Calculations on AuZn3Pt8Ni8Sc4 (space group #42) with PET-OMat-S (machine-learned potential) yield a ΔHf of -0.60 eV atom⁻¹.
Calculations on Ti2Hf2GeSi7 (space group #5) with r2SCAN+SOC yield a density of states within about 0.4 eV of the Fermi energy of 0.326 states/eV per atom.
Calculations on a (001)-oriented surface of PtBaGe (space group #198) (13.5 Å film) with PBEsol yield a density of states within about 0.2 eV of the Fermi energy of 0.436 states/eV per atom.
Calculations on a neutral Cr vacancy defect (site 2 of 2) in Cr4FeMgO8 (space group #44) (28-atom cell, from the pure elements) with r2SCAN yield a defect formation enthalpy ΔHf of 4.42 eV.
With BEEF-vdW, we obtain for a (001)-oriented surface of Zn2Pt2Ti (space group #12) (8.8 Å film) a density of states within about 0.2 eV of the Fermi energy of 0.533 states/eV per atom.
With r2SCAN+D3(BJ)-ATM, we obtain for a (100)-oriented surface of CuSrO2 (space group #63) (5.4 Å film) a surface energy per unit area of 1.32 J m⁻².
With PET-OMAD-S (machine-learned potential), we obtain for ordered In0.5Ga0.5N (space group #26) a volume of 13.3 Å³/atom.
Calculations on a Li-for-Mg substitution in TiHf2Mg2 (space group #139) (1 in 10) with PBEsol yield a density of states within about 0.4 eV of the Fermi energy of 0.776 states/eV per atom.
With TPSS, we obtain for SnZr3Si (space group #65) (remark: doubtful: it includes the strain energy of another functional's geometry) a ΔHf of -0.74 eV atom⁻¹.
Calculations on a (010)-oriented surface of monoclinic ScSr2SbO6 (11.4 Å film) with PBEsol yield a computed energy gap of 2.29 eV.
With r2SCAN, we obtain for a (110)-oriented surface of BiAgSr (space group #216) (7.5 Å film) a computed minimum direct energy gap of 0.618 eV.
Calculations on a neutral Co vacancy defect in Al4CoFe2 (space group #139) (28-atom cell) with HSE06 (remark: doubtful: the average over energy may be far from the value at the Fermi level itself, and can even change the other way) yield a density of states within about 0.4 eV of the Fermi energy of 0.295 states/eV per atom.
Calculations on a S-for-Te substitution in 1T-hafnium ditelluride (1 in 18) with SCAN+rVV10 yield a substitution energy of -1.35 eV.
With PBEsol, we obtain for Pb3SnMn2 (space group #42) a computed energy gap of 0.00 eV.
With r2SCAN+SOC, we obtain for a neutral Ta vacancy (site 2 of 2) in HfTaNbN3 (space group P3m1) (48-atom cell, from the pure elements) (remark: doubtful: it includes the strain energy of another functional's geometry) a defect formation enthalpy ΔHf of 1.96 eV.
Calculations on a neutral Zn vacancy defect (next to 2 Au, 8 Ni and 2 Zn) in Zn5AuNi6 (space group #10) (24-atom cell, from the pure elements) with rMS-RPBEl (remark: doubtful: it includes the strain energy of another functional's geometry) yield a defect formation enthalpy ΔHf of 2.25 eV.